| Crystal | System | Functional | Mean bond length ⟨d(Os–C)⟩ [angstrom] | Mean bond length ⟨d(Os–Se)⟩ [angstrom] | Mean Os···Os distance of bridged pairs [angstrom] | Shortest intermolecular d(O···C) [angstrom] | Shortest intermolecular d(Se···O) [angstrom] | Shortest intermolecular O···O distance [angstrom] |
|---|---|---|---|---|---|---|---|---|
| solid Os3(CO)9Se2 | molecular crystal, space group P-1, 2 formula units per primitive cell | rev-vdW-DF2 | 1.910 | 2.551 | 2.882 | 3.09 | 3.30 | 3.03 |